With r²SCAN, we obtain for a Ga atom (bonded to 4 O; 3.49 Å from the defect) at interstitial H (charge -1; as H on metal; nearest metals Zn at 1.7 Å, In at 1.9 Å, Zn at 3.0 Å, Ga at 3.3 Å and Ga at 3.5 Å) in low-density a-InGaZnO4 model with ρ = 5.53 g·cm⁻³ (remark: such values missed their lab check; a learned potential made the glass; usually not the lowest form at this charge) a C_Q(⁷¹Ga) of 24.0 MHz and an electric field gradient asymmetry parameter of 0.66.